Calculations on a Co–B defect pair (Coᵢ–B_Si) in Si (charge 0, spin 1, about C3v symmetry, nucleus: B with 4 Si at 2.09 to 2.15 Å and 1 Co at 2.17 Å, part of the defect, 2.17 Å from the atom with the most spin) with HSE06 (remark: in a test radical the isotropic part was over 25% off the all-electron value) yield a smallest-magnitude ¹¹B A-tensor principal component of 1.37 MHz, an intermediate-magnitude principal value of the ¹¹B hyperfine tensor of 1.37 MHz, a ¹¹B principal hyperfine component A_zz (largest in magnitude) of 3.61 MHz and a core spin-polarisation contribution to the ¹¹B Fermi contact term of -3.15 MHz.

With HSE06, we obtain for interstitial B in cubic BN (charge 0, spin 1/2, about C2v symmetry, nucleus: B with 1 N at 1.28 Å and 2 B at 1.55 Å, part of the defect, 1.28 Å from the atom with the most spin) (remark: in a test radical the isotropic part was over 25% off the all-electron value) a smallest-magnitude ¹¹B A-tensor principal component of -12.8 MHz, an intermediate-magnitude principal value of the ¹¹B hyperfine tensor of -60.6 MHz, a ¹¹B principal hyperfine component A_zz (largest in magnitude) of -68.4 MHz and a core spin-polarisation contribution to the ¹¹B Fermi contact term of -19.4 MHz.

With HSE06, we obtain for a vacancy–B defect pair (V_Si–B_Si) in zincblende SiGe (an ordered alloy, charge -1, spin 1, about Cs symmetry, nucleus: B with 4 Ge at 2.08 to 2.19 Å, part of the defect, 5.89 Å from the atom with the most spin) (remark: in a test radical the isotropic part was over 25% off the all-electron value) a smallest-magnitude ¹¹B A-tensor principal component of 0.13 MHz, an intermediate-magnitude principal value of the ¹¹B hyperfine tensor of 0.14 MHz, a ¹¹B principal hyperfine component A_zz (largest in magnitude) of 1.13 MHz and a core spin-polarisation contribution to the ¹¹B Fermi contact term of -0.39 MHz.

With HSE06, we obtain for a P–B defect pair (P_Si–B_Si) in alpha-quartz SiO₂ (charge +1, spin 1/2, about C1 symmetry, nucleus: B with 4 O at 1.39 to 1.51 Å, part of the defect, 1.47 Å from the atom with the most spin) (remark: in a test radical the isotropic part was over 25% off the all-electron value) a smallest-magnitude ¹¹B A-tensor principal component of -16.1 MHz, an intermediate-magnitude principal value of the ¹¹B hyperfine tensor of -16.9 MHz, a ¹¹B principal hyperfine component A_zz (largest in magnitude) of -23.9 MHz and a core spin-polarisation contribution to the ¹¹B Fermi contact term of 1.96 MHz.